When Rh6SnSb [Fm-3m] is calculated with r²SCAN, the bare intraband plasma frequency ħω_p is 3.92 eV, the lowest-energy plasmon is 18.71 eV, the solar-weighted absorptance of an optically thick sample is 37 %, the T_vis of a 10 nm film is 12 % and the absorptive part ε2 of the interband dielectric function averaged from 800 to 2500 nm is 38.
When C5H8N6OS2 [P-1, #2] is calculated with r2SCAN+rVV10, the average C Bader charge is 0.90 e, the average H Bader charge is 0.32 e, the average O Bader charge is -1.24 e, the average N Bader charge is -1.18 e and the average S Bader charge is 0.62 e.
We ran r²SCAN on Zn2Cs2O3 [C2/m, #12] and found that its minimum zinc–oxygen bond distance d_min is 1.92 Å and its minimum cesium–oxygen bond distance d_min is 2.87 Å.
When Ir-193 Mossbauer data on In4IrNiSr2 [Amm2, #38] is calculated with r²SCAN, the Ir isomer shift δ (vs. Ir metal) is 0.08 mm/s.